We ran r²SCAN+rVV10 on Fe2PdSb6 (P21, monoclinic) and found that its ρ is 8.25 g/cm³, its decomposition energy ΔEd (compound minus competing phases) is 34 meV per atom, its cohesive energy is 3.54 eV/atom and its DOS at EF is 0.12 per eV per atom.